With r²SCAN, we obtain for GeS2 [Ibam] a conduction-band effective mass of 0.62 m_0.
Calculations on SnPbSSe [P2/m] with r²SCAN yield a volume of 27.0 Å3/atom.
With HSE, we obtain for Ru₂As₂TeSe [P1̄] a computed band gap of 1.59 eV.
With HSE, we obtain for LaW₂SiGeC [P4mm] an elastic stiffness c33 of 300.1 GPa, an elastic stiffness c44 of 99.63 GPa, a ν (Hill average) of 0.231, a longitudinal wave speed cL in a polycrystal of 5.819 km s⁻¹, a polycrystalline shear wave velocity of 3.440 km s⁻¹ and a Debye temperature ΘD from the average sound velocity of 445.8 K.